* AlB2-type YB2 (space group P6/mmm), Sb substituting for Y, 1 in 18: HSE06 substitution energy 3.36 eV
* L11 PdAg, indium dopant on a palladium site ($\mathrm{In_{Pd}}$), 1 out of 16: PBEsol (remark: doubtful) substitution energy -1.10 eV
* CuMoO$_{4}$-III, fluorine dopant on an oxygen site ($\mathrm{F_{O}}$) (next to 1 Cu and 1 Mo), 1 out of 16: optPBE-vdW (remark: not the ground state; doubtful: it includes the strain energy of another functional's geometry) substitution energy -1.30 eV
* Ta4C2SbAs (space group P-6m2), Ge substituting for As, 1 in 4: rMS-RPBEl (remark: doubtful: it includes the strain energy of another functional's geometry) substitution energy 0.50 eV
* Sc$_{5}$SeS$_{5}$ (space group P$\bar{1}$), aluminum dopant on a scandium site ($\mathrm{Al_{Sc}}$) (site 2 of 3), 1 out of 15: r²SCAN substitution energy 3.52 eV
* LaAlGe (space group P6$_{3}$/mmc), indium dopant on an aluminum site ($\mathrm{In_{Al}}$), 1 out of 12: r²SCAN substitution energy 0.33 eV
* Mg$_{2}$Ni$_{3}$B (space group R$\bar{3}$m), platinum dopant on a nickel site ($\mathrm{Pt_{Ni}}$), 1 out of 12: LDA (remark: doubtful: it includes the strain energy of another functional's geometry) substitution energy -0.72 eV
* Sr5Mg4Zn (space group P4/mmm), Ga substituting for Zn, 1 in 4: PBEsol substitution energy -0.55 eV
* Tl$_{3}$TiOF$_{5}$ (space group P1), zirconium dopant on a titanium site ($\mathrm{Zr_{Ti}}$), 1 out of 4: r2SCAN+rVV10 (remark: doubtful: it includes the strain energy of another functional's geometry) substitution energy -0.81 eV
* Ti2TeSe6, Po substituting for Te in a sheet, 1 in 5: r2SCAN+D3(BJ) (remark: doubtful: it includes the strain energy of another functional's geometry) substitution energy -0.17 eV
* CsMg$_{2}$Cd$_{2}$As$_{3}$ (space group Pmmm), zinc dopant on a cadmium site ($\mathrm{Zn_{Cd}}$), 1 out of 8: r2SCAN+D4 substitution energy -0.11 eV
* TaPtZn$_{2}$ (space group P4mm), tungsten dopant on a tantalum site ($\mathrm{W_{Ta}}$), 1 out of 8: HSE06 (remark: doubtful: it includes the strain energy of another functional's geometry) substitution energy 0.79 eV
* HfNi$_{4}$Si$_{2}$ (space group P4$_{2}$/mnm), tin dopant on a silicon site ($\mathrm{Sn_{Si}}$), 1 out of 8: PBEsol substitution energy 2.02 eV
* MnIn$_{2}$GeO$_{6}$ (space group R3), antimony dopant on a manganese site ($\mathrm{Sb_{Mn}}$), 1 out of 4: MS-B86bl (remark: doubtful: it includes the strain energy of another functional's geometry) substitution energy 3.20 eV
* K2NaFeO3 (space group Cmme), F substituting for O (next to 1 Fe), 1 in 12: r²SCAN substitution energy -1.05 eV
* LaCuO$_{3}$ (space group R$\bar{3}$c), gadolinium dopant on a lanthanum site ($\mathrm{Gd_{La}}$), 1 out of 8: HSE06 (remark: doubtful: it includes the strain energy of another functional's geometry) substitution energy -1.55 eV